Er on Si's site in 3C-SiC (space group F-43m) was studied in r2SCAN, where its distance from the Er atom to its nearest neighbour, C (charge +1) equals 2.19 Å, its displacement of the Er atom from the lattice site (charge +1) equals 0.15 Å, its distance from the Er atom to its nearest neighbour, C (charge 0) equals 2.18 Å and its displacement of the Er atom from the lattice site (charge 0) equals 0.16 Å.